DFT results

Task: estimate the r2SCAN+D4 result for SbSiTe3 (R-3).
Answer: magnetic moment per atom 0.00 μB per atom

Q: What does optB86b-vdW give for GeH3Cl (Cmc21)?
A: The magnetic moment per atom is 0.00 μB per atom.

Task: estimate the DFT-r2SCAN result for Fe2Co3Ga (P-3m1).
Answer: magnetic moment per atom 1.67 μB per atom

Task: estimate the r2SCAN+rVV10 result for YIn3S6 (P21/m).
Answer: magnetic moment per atom 0.00 μB per atom

Task: estimate the DFT-r2SCAN result for the Y-Cu-Tl compound Y2Cu2Tl (Cmmm).
Answer: magnetic moment per atom 0.00 μB per atom

Task: estimate the DFT-r2SCAN result for LiMgInO3 (lithium magnesium indium oxide) (Imm2).
Answer: magnetic moment per atom 0.00 μB per atom

Task: estimate the DFT-r2SCAN result for Sr2Zn5Si3 (P4mm).
Answer: magnetic moment per atom 0.00 μB per atom

Task: estimate the DFT-r2SCAN result for HoCuGe (holmium copper germanide) (P63mc) (remark: 4f moments left out).
Answer: magnetic moment per atom 0.00 μB per atom

Task: estimate the DFT-r2SCAN result for TiVC2 (titanium vanadium carbide) (R-3m).
Answer: magnetic moment per atom 0.00 μB per atom

Q: What does DFT-r2SCAN give for NbV2C (C2/m)?
A: The magnetic moment per atom is 0.00 μB per atom.

Task: estimate the optB86b-vdW result for Cs3Cd2F7 (cesium cadmium fluoride) (I4/mmm).
Answer: magnetic moment per atom 0.00 μB per atom

Task: estimate the r2SCAN+rVV10 result for In2CuAsSe2 (I-4m2).
Answer: magnetic moment per atom 0.00 μB per atom